Simulation summary

compound & system & theory & remark & lower bound on the base-10 logarithm of the uptake rate on W(110) relative to Si$_{3}$N$_{4}$ at 150 °C & lower bound on the base-10 logarithm of the uptake rate on W(110) relative to Si$_{3}$N$_{4}$ at 250 °C & lower bound on the base-10 logarithm of the uptake rate on W(110) relative to Si$_{3}$N$_{4}$ at 350 °C & upper limit of the log10 uptake-rate ratio W(110)/Si$_{3}$N$_{4}$ at 150 °C & upper limit of the log10 uptake-rate ratio W(110)/Si$_{3}$N$_{4}$ at 250 °C & upper limit of the log10 uptake-rate ratio W(110)/Si$_{3}$N$_{4}$ at 350 °C \\
\hline
pristine W(110) compared with an amorphous Si$_{3}$N$_{4}$ surface carrying 4.3 NH$_{2}$ and 4.3 NH groups per nm² & initial uptake of HfCl4 after the inhibitor benzotriazole (100 Pa; a layer with a one-molecule gap in each cell wherever it stays), precursor pressure of 10 Pa & transition-state theory on rev-vdW-DF2//r2SCAN+rVV10 (no better than guessing on published processes) & this method missed its lab check on sticking probabilities; first steps on ideal surfaces, not a film's selectivity; one patch of a glass that a learned potential made; the limits are for a further step that takes 1 s or no time; the slab has a lower form; this approach missed its lab check on selectivity; uptake on Si3N4 is rough; uptake on W(110) may be too high & 1.9 & 2.6 & 3.1 & 7.5 & 6.8 & 6.6 \\